| compound | case | theory | remark | result |
|---|---|---|---|---|
| hydrogen-free silicon oxycarbide glass with 9 atomic percent carbon (simulated as Si$_{42}$C$_{10}$O$_{64}$) | reaction Si-C + HBr → Si-Br + H-C of one molecule with one Si-C bond, attack at Si with 2 O and 2 C nearest neighbors, breaking a typical 1.89 Å bond to C, which has 4 Si neighbors and bond angles of 82°, 112° and 120° with that bond | r²SCAN+rVV10 | this method missed its lab check on reaction energies; the glass is a bond-switching model | reaction free energy (25 °C, 1 bar of each gas) 1.93 eV; reaction free energy (400 °C, 1 bar of each gas) 2.54 eV; reaction free energy (900 °C, 1 bar of each gas) 3.34 eV |
| GeSe with an amorphous structure | reaction Ge-Ge + H2 → Ge-H + H-Ge of one molecule with one Ge-Ge bond, one 2.65 Å bond screened for low saddle-point energy, nearest neighbours 2 Se plus 2 Ge for the attacked Ge and 2 Se plus 2 Ge for the leaving Ge, whose remaining bonds lie 92°, 114° and 116° from this one | r²SCAN+rVV10 | this method missed its lab check on reaction energies; a learned potential made the glass | reaction free energy (25 °C, 1 bar of each gas) 1.21 eV; reaction free energy (400 °C, 1 bar of each gas) 1.69 eV; reaction free energy (900 °C, 1 bar of each gas) 2.33 eV |
| BPSG (Si$_{28}$B$_6$P$_4$O$_{75}$ model, Si:B:P = 14:3:2) | reaction Si-O + H2S → Si-SH + H-O of one molecule with one Si-O bond, one bond chosen as representative, 1.62 Å long, coordination 4 O at the attacked Si and 2 Si at the leaving O, angle at that O 136° | r²SCAN+rVV10 | this method missed its lab check on reaction energies; the glass is a bond-switching model | reaction free energy (25 °C, 1 bar of each gas) 1.80 eV; reaction free energy (400 °C, 1 bar of each gas) 2.44 eV; reaction free energy (900 °C, 1 bar of each gas) 3.25 eV |
| La$_2$Hf$_2$O$_7$ with an amorphous structure | reaction La-O + HCl → La-Cl + H-O of one molecule with one La-O bond, reacting bond 2.41 Å long, chosen for low transition-state and product energies, attacked atom La bonded to 6 O, leaving atom O bonded to 1 Hf and 2 La, angles 86° and 117° to the bond | r²SCAN+rVV10 | this method missed its lab check on reaction energies; a learned potential made the glass; other bonds change too; the search is unsure in glasses with a metal; the molecule falls apart with no barrier; the attacked bond doesn't fully break; the energy may include a settling of the glass | reaction free energy (25 °C, 1 bar of each gas) -1.81 eV; reaction free energy (400 °C, 1 bar of each gas) -1.24 eV; reaction free energy (900 °C, 1 bar of each gas) -0.51 eV |
| GeSe$_2$ with an amorphous structure | reaction Ge-Se + HBr → Ge-Br + H-Se of one molecule with one Ge-Se bond, breaking one 2.5 Å bond, chosen for its low saddle-point energy, between an attacked Ge with 3 Se ligands and a leaving Se linking 2 Ge at an angle of 93° | r²SCAN+rVV10 | this method missed its lab check on reaction energies; a learned potential made the glass | reaction free energy (25 °C, 1 bar of each gas) 0.29 eV; reaction free energy (400 °C, 1 bar of each gas) 0.84 eV; reaction free energy (900 °C, 1 bar of each gas) 1.52 eV |
| Y$_2$O$_3$ with an amorphous structure | reaction Y-O + HCl → Y-Cl + H-O of one molecule with one Y-O bond, for one 2.22 Å Y–O linkage taken as typical, its attacked Y having 6 bonds to O and its outgoing O bridging 4 Y at 104°, 106° and 135° to the linkage | r²SCAN+rVV10 | this method missed its lab check on reaction energies; a learned potential made the glass; other bonds change too; the search is unsure in glasses with a metal; the molecule falls apart with no barrier; the attacked bond doesn't fully break; counted from a lower form of the glass | reaction free energy (25 °C, 1 bar of each gas) 0.06 eV; reaction free energy (400 °C, 1 bar of each gas) 0.66 eV; reaction free energy (900 °C, 1 bar of each gas) 1.43 eV |
| threefold-coordinated (sp²) amorphous BN | reaction B-N + H2S → B-SH + H-N of one molecule with one B-N bond, attack on B bonded to 3 N, cleaving one typical 1.46 Å bond to N that links 3 B, at 121° and 129° to that bond | r²SCAN+rVV10 | this method missed its lab check on reaction energies; the glass is a bond-switching model | reaction free energy (25 °C, 1 bar of each gas) 1.03 eV; reaction free energy (400 °C, 1 bar of each gas) 1.67 eV; reaction free energy (900 °C, 1 bar of each gas) 2.49 eV |
| H$_{12}$Si$_{108}$ model of a-Si:H with 10% H | reaction Si-H + NH3 → Si-NH2 + H2 of one molecule with one Si-H bond, one typical site, bond length 1.5 Å, first shell of attacked Si: H 1.50 Å, Si 2.35 Å, Si 2.36 Å, Si 2.36 Å, first shell of leaving H: 1 Si | r²SCAN+rVV10 | this method missed its lab check on reaction energies; a learned potential made the glass; some cells of the glass have a lower form | ΔG$_{rxn}$ (25 °C, gas-phase byproduct, each gas at 1 bar) 0.00 eV; ΔG$_{rxn}$ (400 °C, gas-phase byproduct, each gas at 1 bar) 0.11 eV; ΔG$_{rxn}$ (900 °C, gas-phase byproduct, each gas at 1 bar) 0.20 eV |
| ZrSiO$_4$ with an amorphous structure | reaction Si-O + H2 → Si-H + H-O of one molecule with one Si-O bond, attack at Si 4-fold coordinated by O, leaving O linked to 1 Si and 2 Zr at 98° and 105° to the reacting bond, one 1.67 Å bond chosen for low product energy | r²SCAN+rVV10 | this method missed its lab check on reaction energies; a learned potential made the glass; the search is unsure in glasses with a metal | reaction free energy (25 °C, 1 bar of each gas) 1.03 eV; reaction free energy (400 °C, 1 bar of each gas) 1.51 eV; reaction free energy (900 °C, 1 bar of each gas) 2.16 eV |
| non-crystalline SiOCN with 11 atom % H (represented by Si$_{40}$O$_{40}$N$_{18}$C$_{10}$H$_{14}$) | reaction Si-N + HBr → Si-Br + H-N of one molecule with one Si-N bond, at a 1.75 Å bond chosen for low transition-state and product energies, attacked Si: 2 O + 2 N, leaving N: 3 Si at 125° and 126° to the bond | r²SCAN+rVV10 | this method missed its lab check on reaction energies; the glass is a bond-switching model | reaction free energy (25 °C, 1 bar of each gas) -0.37 eV; reaction free energy (400 °C, 1 bar of each gas) 0.21 eV; reaction free energy (900 °C, 1 bar of each gas) 0.96 eV |
| MgSiO$_3$ with an amorphous structure | reaction Si-O + HCl → Si-Cl + H-O of one molecule with one Si-O bond, attack at Si 4-fold coordinated by O, leaving O linked to 1 Si and 2 Mg at 93° and 145° to the reacting bond, one 1.62 Å bond chosen for low product energy | r²SCAN+rVV10 | this method missed its lab check on reaction energies; a learned potential made the glass; other bonds change too; the search is unsure in glasses with a metal; the molecule splits at another bond first | reaction free energy (25 °C, 1 bar of each gas) 0.78 eV; reaction free energy (400 °C, 1 bar of each gas) 1.39 eV; reaction free energy (900 °C, 1 bar of each gas) 2.18 eV |
| borosilicate glass (BSG) with 4 B atoms per 15 Si atoms (Si$_{30}$B$_8$O$_{72}$ cell) | reaction B-O + HCl → B-Cl + H-O of one molecule with one B-O bond, for cleavage of an individual 1.37 Å B–O bond chosen for a low-lying transition state, target B bearing 3 O, departing O shared by 1 B and 1 Si, bridging angle 130° | r²SCAN+rVV10 | this method missed its lab check on reaction energies; the glass is a bond-switching model; the attacked bond doesn't fully break | reaction free energy (25 °C, 1 bar of each gas) 0.64 eV; reaction free energy (400 °C, 1 bar of each gas) 1.19 eV; reaction free energy (900 °C, 1 bar of each gas) 1.88 eV |
| phosphosilicate glass with one P to eight Si (modelled as Si32P4O74) | reaction P=O + HCl → P(Cl)-OH of one molecule with one P=O bond, at one 1.45 Å bond picked as typical, with the attacked P bonded to O at 1.45, O at 1.55, O at 1.55 and O at 1.59 Å, and the double bond's O to 1 P | r²SCAN+rVV10 | this method missed its lab check on reaction energies; the glass is a bond-switching model | reaction free energy (25 °C, 1 bar of each gas) 1.52 eV; reaction free energy (400 °C, 1 bar of each gas) 2.12 eV; reaction free energy (900 °C, 1 bar of each gas) 2.90 eV |
| hydrogenated silicon-rich silicon nitride (SRN, a-SiN:H, H atomic fraction 13%) represented by Si$_{52}$N$_{56}$H$_{16}$ | reaction Si-Si + NH3 → Si-NH2 + H-Si of one molecule with one Si-Si bond, one 2.6 Å bond screened for low saddle-point energy, nearest neighbours 2 N plus 2 Si for the attacked Si and 1 N plus 3 Si for the leaving Si, whose remaining bonds lie 109°, 112° and 126° from this one | r²SCAN+rVV10 | this method missed its lab check on reaction energies; the glass is a bond-switching model | reaction free energy (25 °C, 1 bar of each gas) -0.11 eV; reaction free energy (400 °C, 1 bar of each gas) 0.53 eV; reaction free energy (900 °C, 1 bar of each gas) 1.33 eV |
| TiSi$_2$O$_6$ with an amorphous structure | reaction Ti-O + NH3 → Ti-NH2 + H-O of one molecule with one Ti-O bond, at one typical 1.79 Å bond of the attacked TiO4 unit, leaving O attached to 1 Si and 1 Ti, its other bond at 129° to this one | r²SCAN+rVV10 | this method missed its lab check on reaction energies; a learned potential made the glass; other bonds change too; the search is unsure in glasses with a metal; the attacked bond doesn't fully break | reaction free energy (25 °C, 1 bar of each gas) 0.83 eV; reaction free energy (400 °C, 1 bar of each gas) 1.47 eV; reaction free energy (900 °C, 1 bar of each gas) 2.27 eV |
| amorphous La2Si2O7 | reaction Si-O + HBr → Si-Br + H-O of one molecule with one Si-O bond, at one 1.63 Å bond picked as typical, with the attacked Si bonded to 4 O, and the leaving O to 1 Si and 2 La at angles of 103° and 134° to the bond | r²SCAN+rVV10 | this method missed its lab check on reaction energies; a learned potential made the glass; other bonds change too; the search is unsure in glasses with a metal; the molecule splits at another bond first | reaction free energy (25 °C, 1 bar of each gas) 1.44 eV; reaction free energy (400 °C, 1 bar of each gas) 2.01 eV; reaction free energy (900 °C, 1 bar of each gas) 2.72 eV |